DFT results

When AlV2 (I4/mmm, no. 139) is calculated with DFT-r2SCAN (remark: without LO-TO splitting), the highest phonon wavenumber at q = 0 (without LO–TO splitting) is 356 cm^-1.

We ran DFT-HSE06 on magnesium germanium phosphide (MgGeP2) (I-42d, no. 122) (remark: doubtful: it includes the strain energy of another functional's geometry) and found that its E_f is -0.4 eV/atom.

We ran SevenNet-l3i5 (machine-learned potential) on MnP-type platinum silicide and found that its lowest zone-center optical phonon frequency (negative if imaginary) is -42.74 cm^-1.

We ran DFT-r2SCAN on ScAl2N3 (P3m1) (at 16 GPa) and found that its volume change is -7.338 %.

When ordered Ga0.625In0.375N (P3m1, no. 156) is calculated with DFT-r2SCAN, the volume is 13 Å3/atom.

We ran DFT-HSE06 on ordered Cd0.25Zn0.75O (R3m, no. 160) (biaxially strained by -1.6% in the (11-20) plane) and found that its volume is 13 Å3/atom.

We ran DFT-PBEsol on GaKSi (P63/mmc, no. 194) and found that its E_f is -0.1 eV/atom.

When AlCuRhSc (F-43m, no. 216) is calculated with DFT-HSE06, the lowest zone-center optical phonon frequency (negative if imaginary) is 113.5 cm^-1.

When InSbTe3 (Cmc21) is calculated with DFT (LDA), the volume is 31 Å3/atom.

We ran GW (G0W0@r²SCAN) on Mn2GeSe4 (I-42m, no. 121) and found that its calculated VBM–CBM gap is 2.0 eV.

When Sn2Pb2SeTe3 (R-3m, no. 166) is calculated with DFT-HSE06, the calculated minimum vertical band gap is 0.564 eV.

When ZrSrO2Se (P4mm, no. 99) is calculated with DFT-r2SCAN (remark: doubtful), the harmonic mean of the directional hole effective masses is 0.988 m_e.